ZrTi2Ni2Pd2As4 (space group Pm) by r2SCAN => 4d orbital population per Pd atom (occupied states) 9.2, barycentre of the filled part of the Pd 4d band referenced to the Fermi energy -3.74 eV, 4s orbital population per As atom (occupied states) 1.6, barycentre of the filled part of the As 4s band referenced to the Fermi energy -12.16 eV, 4p orbital population per As atom (occupied states) 3.8, barycentre of the filled part of the As 4p band referenced to the Fermi energy -4.29 eV
MnO(SO4) (space group P-1) by r²SCAN+U shifted to the HSE06 gap => n(0) 2.90, high-frequency dielectric constant 8.39, RI at 589 nm 2.14, Δn(λ → ∞) 2.073, birefringence Δn at 589 nm 0.220, direct optical absorption onset E_onset at 1 μm⁻¹ 0.89 eV